Calculated properties

InGaZnO4 in a low-density amorphous state at 5.24 g/cm³, H atom (neighbours In at 1.77 Å (which has 4 O); nearest O at 2.69 and 2.79 Å) at interstitial H (charge -1; as H on metal; nearest metals In at 1.8 Å, In at 2.9 Å, Zn at 3.3 Å, In at 3.4 Å and Zn at 3.5 Å) / LAK on r²SCAN geometries (remark: such values missed their lab check, which had only other elements; a learned potential made the glass; usually not the lowest form at this charge) / ²H C_Q: 0.052 MHz / asymmetry parameter of the nuclear quadrupole interaction: 0.14
product complex of the gas-phase ligand exchange Cu(acac)2 + AlH(CH3)2 → CuH(acac) + Al(acac)(CH3)2, doublet; acac: acetylacetonate / r²SCAN-D4//ωB97X-D3(BJ) (remark: not checked against measurements) / enthalpy relative to the separated reactants at 298 K: -163.7 kJ mol⁻¹
RhSi (Pnma, orthorhombic), migration of a lattice Si atom into a neighboring V_Si site, 3.71 Å hop along (-0.5, 0, -0.39) in fractional coordinates / r2SCAN (remark: not checked against measurements) / activation barrier for the jump: 2.73 eV
rutile TiO2, (001) epi layer, imposed strain = 50% of the fully clamped value on WO2, sp. gr. I-4 / r²SCAN+rVV10 (remark: not checked against measurements) / theoretical energy band gap: 2.4 eV
the reaction HCO* → CH* + O* on Ru/Si-terminated CsCl-type RuSi(110) / rev-vdW-DF2 / C–O distance in the transition state, breaking bond: 1.79 angstrom / ν_imag of the transition state (magnitude, slab frozen): 546 cm⁻¹ / q_Bader(ads) at the TS: -1.82 e / ZPE(TS) − ZPE(reactant state): -0.04 eV
amorphous In-Ga-Zn oxide (In:Ga:Zn = 5:1:3), Ga atom (bonded to 4 O; 2.61 Å from the defect) at interstitial H (charge +1; as a hydroxyl; nearest metals In at 2.3 Å, In at 2.5 Å, In at 2.6 Å, Ga at 2.6 Å and In at 3.2 Å) / r2SCAN (remark: not checked against measurements; a learned potential made the glass; without the cell's charged background, about 0.2 eV higher per unit of positive charge; with the core hole its sign may differ) / Ga 1s binding energy shift in the initial-state approximation, relative to the Ga mean in the pristine film: -0.07 eV / initial-state chemical shift of the Ga 1s XPS binding energy from the same atom's defect-free value: 0.08 eV
OH-terminated amorphous Al2O3 (7.2 OH nm⁻²), Mo(CO)6 adsorbed on a full inhibitor layer of (dimethylamino)trimethylsilane (bound by SiMe3(NMe2) + H* → SiC3H9* + C2H7N; 2.7 per nm²), lateral cell area 1.11 nm², under 10 Pa of gas / transition-state theory on rev-vdW-DF2//r²SCAN+rVV10 (remark: not checked against measurements; one patch of a glass that a learned potential made; the slab has a lower form; with estimated vibrations) / log10 θeq of the intact molecule at 250 °C, neglecting reactions: -8.2
oxygen vacancy with incorporated chlorine near the interface of amorphous SiO2 on amorphous InGaZnO4, model 2, 6.6 Å into the a-InGaZnO4 from interface 1 / HISS (remark: one site in one model; not checked against measurements) / chlorine binding energy (positive when bound, relative to the free atom) for a charge-conserving reaction at q = +1: 4.55 eV / energy released on binding a free Cl atom, with the Fermi level at the conduction-band minimum of amorphous InGaZnO4: 3.46 eV
YSi (Cmcm, orthorhombic), migration of a lattice Y atom into a neighboring V_Y site, 3.69 Å hop along (-0.5, -0.22, -0.5) in fractional coordinates / PBEsol + a wind-force scattering model (remark: the same calculation in r2SCAN missed its lab check; its sign is often wrong in transition metals) / K (= Z*w·ρ, j ∥ jump direction, negative along the electron flow): -173 μΩ-cm
Al7BN8 (Cm, monoclinic), substitutional Sb on the B site, ordered phase of the alloy / r²SCAN with HSE06 band edges (remark: a charge may not be stable; such peaks were too low in GaN) / photoluminescence peak energy for radiative recombination of a valence-band hole with the defect in charge state +1: 1.74 eV
B-Nb2O5 (C2/c), C on Nb's site / r2SCAN / minimum C–O interatomic distance in charge state +3: 1.29 angstrom / off-centre displacement of the C atom at charge +3: 1.53 angstrom / minimum C–O interatomic distance in charge state -1: 1.25 angstrom / off-centre displacement of the C atom at charge -1: 1.13 angstrom
α-cristobalite SiO2(101) with 4.9 single silanols per nm², band of the umbrella of CH3 bonded to N (mixed with the antisymmetric deformation of CH3 bonded to Si; 2 modes per cell) at the reacting site after the step O-H* + SiMe2(NMe2)2 → O-SiMe2(NMe2)* + HNMe2, 1.6 nm² cell / r²SCAN+rVV10 (remark: not checked against measurements; the product may have lower forms) / IR intensity per cell from the dynamic dipole normal to the surface: 1.9 km/mol
reaction dmap* → CH3N(CH2)CH2CH(CH3)O* + H* on Ni(111), dmap: 1-dimethylamino-2-propoxide / harmonic transition-state theory on r²SCAN+rVV10//rev-vdW-DF2 (remark: the same calculation in rev-vdW-DF2 missed its lab check on barriers) / log₁₀ of the forward rate constant kf (s⁻¹) at 200 °C: 4.9 / log₁₀ of the forward rate constant kf (s⁻¹) at 300 °C: 6.3 / log₁₀ of the forward rate constant kf (s⁻¹) at 400 °C: 7.3 / log10 of the backward rate constant in site⁻¹ s⁻¹ at 300 °C and unit coverages: 6.2
initially bare m-ZrO2(-111) after adsorption of 10.5 HF/nm², surface unit cell of 1.33 nm² / rev-vdW-DF2//r²SCAN+rVV10 (remark: a rebuilt layer, which a real surface needn't reach) / ΔE_vac vs. the unmodified surface (referenced to the potential deep in the slab): 0.11 eV
gas-phase reaction CFCOH → CHF + CO / RPBE//PBE0-D3(BJ) (remark: not checked against measurements) / ΔHr(T = 298 K): 53.9 kJ mol⁻¹
RuAl (Pm-3m, cubic), F at a vacancy trap on the Ru sublattice, F coordination: 2 Al + 2 Ru / r2SCAN (remark: rough, from a coarse k-mesh) / Ω_rel: 2.9 Å^3
amorphous In-Zn oxide (In:Zn = 1:5), O atom (bonded to 4 Zn; 3.05 Å from the defect) at interstitial H (charge -1; as H on metal; nearest metals Zn at 1.6 Å, Zn at 1.7 Å, Zn at 2.4 Å, Zn at 2.6 Å and Zn at 3.1 Å) / r2SCAN (remark: not checked against measurements; a learned potential made the glass; usually not the lowest form at this charge; without the cell's charged background, about 0.2 eV higher per unit of positive charge; with the core hole its sign may differ) / O 1s binding energy shift in the initial-state approximation, relative to the O mean in the pristine film: -0.04 eV / initial-state chemical shift of the O 1s XPS binding energy from the same atom's defect-free value: 0.03 eV
2×1-reconstructed Ge(001), otherwise H-terminated, reaction CH3* + H* → CH4(g) (recombinative desorption) at the two atoms of one dimer (Ge-CH3 and Ge-H), surface cell area 2.56 nm² / transition-state theory on rev-vdW-DF2//r²SCAN+rVV10 (remark: r2SCAN+rVV10 missed its lab check on barriers) / log10 of the rate constant in s⁻¹ at 300 °C: -4.6 / log10 of the rate constant in s⁻¹ at 400 °C: -1.9 / log10 of the rate constant in s⁻¹ at 500 °C: 0.2
cleavage of the WF–OH bond in gas-phase WF(OH) / PBE0-D3(BJ)//ωB97X-D3(BJ) (remark: not checked against measurements; a ground state's spin is unsure) / dissociation energy at 0 K: 5.05 eV
LiGa (Fd-3m), r2SCAN structure / HSE06 + Boltzmann transport with a constant mean free path (remark: not checked against measurements) / three-axis-averaged transverse orbital Δρ/ρ(0) at Bℓ = 100 T nm (ℓ the mean free path): 6.7 % / three-axis-averaged transverse orbital Δρ/ρ(0) at Bℓ = 1000 T nm (ℓ the mean free path): 200 % / relative resistivity change from orbital motion in a longitudinal magnetic field, averaged over three axes at Bℓ = 100 T nm: 4.1 % / relative resistivity change from orbital motion in a longitudinal magnetic field, averaged over three axes at Bℓ = 1000 T nm: 76 %
gas-phase dissociation GaCl2(OPh) → GaCl2 + OPh / B2GP-PLYP-D3(BJ)//ωB97X-D3(BJ) (remark: not checked against measurements; spin-contaminated) / dissociation energy at 0 K: 3.17 eV
a-In–Ga–Zn–O with cation ratio In:Ga:Zn = 3:1:1, O atom (bonded to 3 In and 1 Ga; 3.73 Å from the defect) at an O vacancy holding one H (charge +1; as H on metal; the missing O was bonded to 3 In and 1 Ga; nearest metals Ga at 2.0 Å, In at 2.3 Å, In at 2.4 Å, In at 2.5 Å and In at 2.9 Å) / r2SCAN (remark: such values missed their lab check; a learned potential made the glass) / NQCC C_Q for ¹⁷O: 1.79 MHz / asymmetry parameter of the nuclear quadrupole interaction: 0.25
bixbyite In2O3 (Ia-3), F on O's site next to N on O's site, in its lowest form at each charge / DD-r²SCAN (remark: its two charges lie on unlike sites or axes; not checked against measurements) / E(+/0) - E_VBM: 1.97 eV / rate of change with pressure of ET − EV for the (+1/0) level: -4 meV/GPa / pressure coefficient of EC − ε(+1/0): 39 meV/GPa
3C-SiC (F-43m), Fe on C's site, charge +1, 1 unpaired electron, Fe relaxed off the site, like an interstitial beside a vacancy, no free-carrier scattering, 1e20 defects/cm³, 300 K, relaxation-time approximation / r²SCAN + T-matrix and Boltzmann transport (remark: this method missed its lab check on dopants that give free carriers; the defect's scattering is probably a little low; leaves out scattering by the defect's spin or reorientation; may not be converged in the phonon mesh) / frequency below which phonons carry 50% of the heat: 1.9 THz / phonon mean free path (MFP) at which cumulative κ reaches 50% of the total: 3800 nm
Ru (P63/mmc), jump of one solute Hf atom into a neighboring Ru vacancy, 2.64 Å jump with fractional vector 0.33, 0.67, 0.5 / RPBE (remark: not checked against measurements) / activation barrier for the jump: 0.57 eV
Mo(CH2CHCH2)(ad) + O(ad) → Mo(ad) + CH2CH(CH2)O(ad) on Mo(321) / harmonic transition-state theory on RPBE//rev-vdW-DF2 (remark: the saddle is only one stage's, and another may be higher; DFT didn't follow the whole path) / common logarithm of the rate constant of the forward reaction in s⁻¹ per site, at 200 °C and unit coverages: -16.7 / common logarithm of the rate constant of the forward reaction in s⁻¹ per site, at 300 °C and unit coverages: -11.5 / common logarithm of the rate constant of the forward reaction in s⁻¹ per site, at 400 °C and unit coverages: -7.8 / log10 of the backward rate constant in site⁻¹ s⁻¹ at 300 °C and unit coverages: 3.6
gaseous SeBr, name: selenium monobromide / ωB97X-D3(BJ) / distance between Se and Br: 2.257 angstrom
wurtzite-structure GaN with 16.7% of its cation sites occupied by B, (0001) epitaxial film, -1% biaxial strain, alloy modeled by one Ga40B8N48 SQS, polarization reversal of 48 formula units along the lowest path found without constraints / HSE06 on r²SCAN+rVV10 geometries (remark: not checked against measurements) / polarisation switching barrier: 104.6 meV per formula unit
thermal ALD of TaSi2 on Si-terminated TaSi2(10-12) from Ta((CH3)3CN)(N(CH3)2)3, then SiHCl3, then H2, doses: 10 Pa for 2 s then 100 Pa for 10 s then 100 Pa for 10 s, with 5 s purges / a mean-field microkinetic model on rev-vdW-DF2 (worse than guessing on published processes) (remark: this model missed its lab check; growth from the precursor alone may be false; the model has no sink for the precursor's carbon, so any that stays limits growth; saturation is unsure, as dense layers rebuild the surface; no growth of TaSi2, with solid TaC favoured; that may be false, as this functional puts deposition too far uphill; not yet steady) / net Si growth per cycle at 200 °C: -0.089 atoms/nm² / net Ta growth per cycle at 200 °C: 0.00 atoms/nm² / net Si growth per cycle at 300 °C: -0.069 atoms/nm² / net Ta growth per cycle at 300 °C: -0.035 atoms/nm²
Ta_Mo with adjacent adsorbed H in monolayer 2H-MoS2 without substrate / HSE06 (remark: the same atoms are lower as another defect; not checked against measurements) / formation energy when neutral (from bcc Ta, H2 gas and bcc Mo): -0.32 eV
W (Im-3m, cubic), relaxed [111] tensile loading at a fixed hydrostatic pressure of −2 GPa, stress and strain measured from equilibrium at that pressure / r2SCAN / strain perpendicular to both the pulling direction and [1-10] at 15% axial extension: -3.9 % / strain perpendicular to both the pulling direction and [1-10] at 17.5% axial extension: -4.4 % / strain perpendicular to both the pulling direction and [1-10] at 20% axial extension: -4.8 % / strain perpendicular to both the pulling direction and [1-10] at 22.5% axial extension: -5.3 % / strain perpendicular to both the pulling direction and [1-10] at 25% axial extension: -5.8 % / strain perpendicular to both the pulling direction and [1-10] at 27.5% axial extension: -6.4 %
magnesium- and zirconium-codoped wurtzite AlN, with 8.33% and 8.33% of cation sites occupied, respectively, 0 GPa, Al40Mg4Zr4N48 quasirandom supercell, single configuration / HSE06 / vL along c at constant D: 9.81 km s⁻¹